| formula | symmetry | case | method | remark | result |
|---|---|---|---|---|---|
| BeP2 (beryllium diphosphide) | P2_1/c | - | HSE06 | - | volume 16 Å3/atom |
| LiBa2CuP2 | P-6m2 | Zn-for-Li substitution (ZnLi), substituted fraction x = 1/4 | PBEsol+D3(BJ) | doubtful | total spin moment m_s of the cell 0.000 μB; maximum site-projected spin moment 0.000 μB |